Computed values

Ta4N3 (I4/mmm, No. 139), substitutional Mg impurity at the Ta site (Mg_Ta), vacancy-ordered rock-salt structure, the lowest of the inequivalent sites / RPBE on r2SCAN geometries (remark: not checked against measurements) / defect formation energy of dissolved Mg, chemical potentials fixed by bulk Mg and bulk Ta: -0.17 eV
NH2/NH-terminated β-Si3N4(0001) (6.0 NH2 nm⁻², 6.0 NH nm⁻²), band of the antisymmetric Si-N stretch of NH bonded to two Si (one mode per cell) at the reacting site after the step N-H* + MoF6 → N-MoF5* + HF, 1.5 nm² cell / rev-vdW-DF2 (remark: other bonds also changed, which the equation doesn't show; the product may have lower forms) / avg. bond length (stretching bonds): 1.717 angstrom
a single Mn adatom on Al(111) under 1.5% of biaxial compression / RPBE (remark: the same calculation in r2SCAN+rVV10 missed its lab check on metal adatoms) / Ead, free-atom reference (negative for exothermic adsorption): -1.857 eV
Co/Ag(2 ML)/Mo(110) (single adatom, pseudomorphic film) / r2SCAN+rVV10 (remark: not checked against measurements; a lower site may have been missed; a lower route may have been missed; the added element's arrangement is assumed) / Ea for hopping along the second-fastest diffusion direction: 0.394 eV / barrier for replacement of a surface-layer atom by the adatom (exchange process): 0.762 eV
SnSSe/SnSe2 heterobilayer (SnSSe on top, ordered S-Sn-Se from the bottom) under interlayer sliding from AbC AcB to AbC BaC stacking, sites lettered from the bottom, anions in capitals, strained to a common lattice / optB86b-vdW (remark: not checked against measurements) / a-axis lattice constant: 3.789 angstrom / change in the electrostatic potential rise from the vacuum below to the vacuum above: -80.4 mV / magnitude of ΔP_2D/2 on switching (out-of-plane dipole per unit area): 0.356 pC/m
Zn monomer at a B step, the kind with triangular microfacets, on Zn(0001) / transition-state theory on PBEsol with r2SCAN+rVV10's prefactor (remark: the same calculation in r2SCAN+rVV10 missed its lab check on barriers; only a scale, as the barrier is under 3 kT) / Γ_hop per path for step descent at 25 °C: 5.5e+11 s⁻¹ / Γ_hop per path for step descent at 100 °C: 5.9e+11 s⁻¹ / Γ_hop per path for step descent at 250 °C: 6.5e+11 s⁻¹ / Γ_hop per path for step descent at 400 °C: 6.8e+11 s⁻¹
cubic Y2O3 (Ia-3), Si on Y's site next to interstitial H, charge +1, spin 1/2, on the Y site with 6 O at a mean 2.28 Å, about C1 symmetry, nucleus: O with 3 Y at 2.20 Å, 2.9 Å from the atom with the most spin / PBEsol on HSE06 geometries (remark: this charge is never the stable one) / isotropic ¹⁷O hyperfine constant A_iso: -19.0 MHz / uniaxial hyperfine constant b of the oxygen-17 nucleus (A∥ = a + 2b): -4.93 MHz / ¹⁷O quadrupole coupling constant: 0.71 MHz / local spin population from Voronoi analysis: 0.038 electrons
aqueous oxidation of the Ge-Si bond of GeH2-Si on an edge of a ten-atom cage cut from silicon and capped with H, as on a (100) face, with Si elsewhere (a cluster model of SiGe) by H2O2, 3 further explicit waters, etchant at 1 mol/L, multistep oxidation / PBE0-D3(BJ)/SMD//B3LYP-D4 (remark: this method missed its lab check; the change with temperature is unreliable; ωB97M-V's barriers for Ge and SiGe are far above those from measured etch rates) / log10 of the per-bond transition state theory rate in s⁻¹ at 80 °C in 1 M etchant: -6.4
4H-silicon carbide, vacancy–C complex (V_Si–C_Si), on the hexagonal site of Si and the quasi-cubic site of Si, net spin 0 μB at charge 0 and 1 μB at charge -1, in a metastable form at charge -1 / DFT-r2SCAN (remark: the spin is unsure; may be a broken-symmetry spin state; such values missed their lab check) / emission bandwidth at 0 K for electron capture by a center of charge 0: 0.33 eV / emission linewidth at 0 K for hole capture by the -1 charge state: 0.34 eV
MgO (Fm-3m), B on Mg's site next to a vacancy of O, charge 0, spin 1/2, about Cs symmetry, nucleus: O with 6 Mg at 2.05 to 2.12 Å, 4.18 Å from the atom with the most spin, mean of 2 alike / r2SCAN on HSE06 geometries / ¹⁷O quadrupole coupling constant: -0.15 MHz / local spin population from Voronoi analysis: 0.018 electrons
isolated slab with 6 metal-atom layers built from bulk P42/nmc HfO2 in the (001) orientation, indexed on a 3.6 × 3.6 × 5.2 Å cell, at -3% biaxial strain, bare / LDA on r2SCAN+rVV10 geometries (remark: not checked against measurements; it may have no barrier to the lower form; only metastable) / specific surface energy (mean of both faces, relative to the equally strained crystal): 1.69 J m⁻² / energy relative to the unstrained bulk monoclinic (P21/c) phase: 597.6 meV per cation / absolute vacuum-level difference between the two surfaces: 0.00 eV
alpha-cristobalite SiO2 (101) surface carrying 4.9 × 10¹⁴ single silanols/cm², band of the Si-O stretch of O bonded to Hf and Si (mixed with the bend of OH bonded to Si; the higher in wavenumber of 2 such; one mode per cell) at the reacting site after the step Hf-O-H* + SiH(NMe2)3 → Hf-O-SiH(NMe2)2* + HNMe2 (earlier: HfCl4 binds at O-H and loses Cl as HCl, then H2O replaces the grafted group's Cl with OH, releasing HCl (three times)), 1.6 nm² cell / rev-vdW-DF2 (remark: such values missed their lab check in r2SCAN+rVV10; the product may have lower forms) / ω_harm: 1037 cm-1
Si-Br acid hydrolysis of Si(SiH3)3-Br with H3O⁺ (halogen-etched Si cluster model, aqueous), 2 further explicit waters, etchant at 1 mol/L, associative path / ωB97M-V/C-PCM//B3LYP-D4 (remark: this method missed its lab check; rough, as its top isn't a saddle; probably too high, as the hydronium must stay beside the bond) / Δ‡G at 25 °C (greatest increase from the reactants or any preceding local minimum): 89.9 kJ/mol / log10 of the per-bond transition state theory rate in s⁻¹ at 25 °C in 1 M etchant: -3.0
an O vacancy holding one H in amorphous Sn-Zn oxide (Sn:Zn = 1:1), Fermi level at the conduction band minimum, against ½O2 and ½H2 / DD-PBE0 (remark: a learned potential made the glass; not checked against measurements; some of its traps are shallow in r2SCAN, and may ionise in a larger cell) / standard deviation of the site-dependent formation energy for the charge state q = -1: 0.49 eV
surface reaction between WO2Cl2* and AlH2* giving AlH2Cl* and WO2Cl* on tungsten (110) / optB88-vdW//rev-vdW-DF2 (remark: this method puts whole depositions too far uphill; a pose with a barely broken bond is lower) / ΔEr (each adsorbed species calculated separately): -0.67 eV
mono-F-terminated Ge(110), one F per top-layer Ge, etch step (*Ge)GeF3 + F(g) → *Ge• + GeF4(g) (F• breaking the last Ge-Ge back bond; once the site has reacted with 2 F2), 1.36 nm² cell / r2SCAN+rVV10 (remark: other bonds change too) / ZPE(separated products) − ZPE(separated reactants): 0.03 eV
H diffusion along the (10-11)[1-210] symmetric tilt grain boundary in hcp Ti / DFT-PBEsol (remark: the same calculation in r2SCAN missed its lab check) / segregation energy, E_seg, with respect to the most stable bulk site in Ti (negative for attraction): -0.09 eV
H interstitial in amorphous In-W-O (In:W = 5:1), 165-atom sample no. 5 / HSE06 (relaxed in HSE06) + transition-state theory with r2SCAN prefactors (remark: a learned potential made the glass; the activation energy is too high, to judge by measurements on In-Ga-Zn oxides) / Arrhenius Ea of defect diffusivity D, charge +1, 100–400 °C: 1.00 eV / log10 of the pre-exponential factor of the diffusion coefficient in cm²/s, q = +1, from 100 to 400 °C: -1.6
V_O–2H complex near the interface of the HfO2/SiO2 stack with Si0.75Ge0.25(001) strained to Si, 0.9 Å into the amorphous SiO2 from interface 1, the upper (001) face of Si0.75Ge0.25 against SiO2 / DFT-r2SCAN (remark: one site in one model; not checked against measurements) / binding energy of 2 H relative to free atoms (positive = bound), in charge state 0 before and after: 5.98 eV / dissociation energy into 2 free H atoms, Fermi level at the VBM of Si0.75Ge0.25: 5.98 eV / energy to remove 2 H atoms to the free-atom limit, Fermi level at the Si0.75Ge0.25 midgap: 5.98 eV / energy gained on binding 2 isolated hydrogen atoms, Fermi level at the CBM of Si0.75Ge0.25: 5.98 eV
CHOH* on Ru(10-15) at an acac precoverage of 1.8 nm⁻², 1.69 nm² cell, acac: acetylacetonate / rev-vdW-DF2 / shortest adsorbate-to-substrate C–Ru bond distance: 2.05 angstrom / C–H bond length in the adsorbate: 1.11 angstrom / C–O bond length in the adsorbate: 1.39 angstrom / O–H bond length in the adsorbate: 0.99 angstrom
amorphous Ga-Zn-O with Ga:Zn = 1:2, Zn atom (bonded to 4 O; 3.18 Å from the defect) at an O vacancy holding one H (charge -1; as H on metal; the missing O was bonded to 1 Ga and 2 Zn; nearest metals Zn at 1.3 Å, Zn at 2.0 Å, Ga at 2.7 Å, Ga at 3.2 Å and Ga at 3.4 Å) / DFT-r2SCAN (remark: such values missed their lab check; a learned potential made the glass; metals trap two of the electrons, and in HSE06 such forms are almost never as stable as charge +1; the sign means little, as η is near 1) / ⁶⁷Zn C_Q: -12.8 MHz / electric field gradient asymmetry parameter: 0.93
transition state for nitrogen diffusion into ferromagnetic cobalt(0001), the most weakly bound atom of an adsorbed layer of 10.5 N atoms/nm² (5 per cell), with the others left on the surface, between its most stable site on the surface and that up to 2.15 Å deep / rev-vdW-DF2 / vertical offset of N above the highest atoms of the clean substrate: -0.04 angstrom / closest nitrogen–cobalt contact distance: 1.67 angstrom / r(N···N) to the closest other N in the layer: 2.78 angstrom / Bader charge of the nitrogen atom: -0.89 e / slab magnetic moment change: -11 μ_B
Si(SiH3)3-H + H2O2 reaction (aqueous Si-H oxidation, cluster model of Si), no further explicit waters, etchant at 1 mol/L, one-step oxidation / ωB97M-V/C-PCM//B3LYP-D4 (remark: this method missed its lab check; a closed shell was kept, though an open one is lower; probably too high, as this functional overestimates saddles with a long O-O bond) / ΔG‡ (separated-reactant reference), Si-O and H-O formation with Si-H and O-O rupture and H transfer, 25 °C: 189.7 kJ/mol
the aqueous oxidation of the Al-P bond of Al(OH)2(H2O)-PH2 (a cluster model of AlP) by H2O2, 3 further explicit waters, etchant at 1 mol/L, an alternative to the lowest path found, multistep oxidation / ωB97M-V/SMD//B3LYP-D4 (remark: this method missed its lab check; probably too high, as this functional overestimates saddles with a long O-O bond; the metal has fewer neighbors than in many solids, so may react far more easily than its film; the metal may hold too few waters; ωB97M-V's barriers on metals are below measured ones) / Δ‡G at 25 °C (greatest increase from the reactants or any preceding local minimum): 77.5 kJ/mol
boron nitride (BN), N PKA, hexagonal BN structure, bonded to 3 B, 192-atom cell at 0 K, at r2SCAN+rVV10's lattice, kicked about 3° off [0001], 88° from pointing at a bonded neighbour, on a line that passes 0.2 Å from the B atom 3.2 Å ahead, one trajectory after a recoil of 32.6 eV / r2SCAN molecular dynamics / recoil atom kinetic energy after 25.64 fs: 3.93 eV / recoil atom kinetic energy after 39.73 fs: 3.93 eV / recoil atom kinetic energy after 58.74 fs: 0.18 eV / recoil atom kinetic energy after 87.69 fs: 1.24 eV / recoil atom kinetic energy after 132.08 fs: 0.50 eV / recoil atom kinetic energy after 195.69 fs: 0.05 eV
gaseous GeCl2(NH3), name: amminedichlorogermanium / G0W0@ωB97X-D3(BJ)//ωB97X-D3(BJ) / IE of occupied level 7, numbered from the top with degenerate levels merged: 13.6 eV / IE of occupied level 8, numbered from the top with degenerate levels merged: 17.1 eV / IE of occupied level 9, numbered from the top with degenerate levels merged: 18.8 eV
amorphous oxide with a metal composition of In:Ga:Zn = 1:4:1, Ga atom (with a share of the trapped electrons; neighbours O at 1.89, 1.91 and 1.98 Å; nearest metal Ga at 2.52 Å; 1.63 Å from the defect) at an O vacancy (charge 0; the missing O was bonded to 2 Ga and 1 Zn; nearest metals Ga at 1.5 Å, Ga at 1.6 Å, Zn at 2.7 Å, Ga at 3.0 Å and Ga at 3.5 Å) / DFT-r2SCAN (remark: such values missed their lab check; a learned potential made the glass) / gallium-71 quadrupolar coupling C_Q: -24.1 MHz / electric field gradient asymmetry parameter: 0.61
in-layer W interstitial in free-standing WSi2N4 monolayer / rev-vdW-DF2 (remark: such values missed their lab check) / trap level Et − Ev (+2/+1): -0.58 eV / trap depth Ec − Et (+2/+1): 2.66 eV / (+2/+1) charge transition level relative to the vacuum level: -5.92 eV / trap level Et − Ev (-1/-2): 2.52 eV / trap depth Ec − Et (-1/-2): -0.44 eV / (-1/-2) charge transition level relative to the vacuum level: -2.83 eV
WS2, 6 layers, stacked AbA BcB AbA CaC BcB CaC, sites lettered from the bottom, anions in capitals / HSE06 on r2SCAN+rVV10 geometries (remark: not checked against measurements) / layer-resolved CBM weight (layer 5, numbered bottom to top): 100 % / layer-resolved CBM weight (layer 6, numbered bottom to top): 0.00 %
zinc-blende InP (F-43m), C on P's site next to O on P's site, charge 0 / DFT-r2SCAN (remark: such values missed their lab check, which had only other elements; one k-point can split like atoms by about 0.3 eV) / ΔEB(P 2p) w.r.t. perfect bulk (initial-state approx., 1 atom, 4.5 Å from defect center): 0.06 eV / mean P 2p BE shift vs. defect-free bulk in the initial-state approximation (2 atoms 5.4 Å from the defect centre, lower-valued of 2 groups at this distance): 0.01 eV / P 2p BE shift vs. defect-free bulk in the initial-state approximation (single atom 5.4 Å from the defect centre, higher-valued of 2 environments at this distance): 0.09 eV / ΔEB(In 3d) w.r.t. perfect bulk (initial-state approx., 1 atom, 6.1 Å from defect center): -0.11 eV / ΔEB(P 2p) w.r.t. perfect bulk (initial-state approx., 1 atom, 6.1 Å from defect center): 0.03 eV
Si(100)(2×1)-Cl, one Cl atop each dimer atom, etch step Cl(g) → Cl (on its neighbour Si), with none of the surface's bonds parted (the first reaction of Cl• near the Si-Si back bond of (*Si)2(*SiCl)SiCl; doped with As; As in place of a subsurface Si, two bonds from the site), 1.18 nm² cell / rev-vdW-DF2//r2SCAN+rVV10 (remark: r2SCAN+rVV10 missed its lab check on barriers; a lower path may exist; another bond may react more easily; semilocal DFT tends to lower or remove radicals' barriers; the etchant has already bound at the start; the saddle may be that of another motion) / transition-state energy relative to the initial state of the path: 0.01 eV
N on Si's site near the interface of nitrided SiO2 on Si(001), 2.6 Å into the Si from interface 1 / TASK (remark: one site in one model; includes a wider rearrangement of the stack; its rebonding leaves an atom further out short of a bond; the same calculation in HSE06 missed its lab check) / (+1/0) charge transition level above the Si VBM: 0.11 eV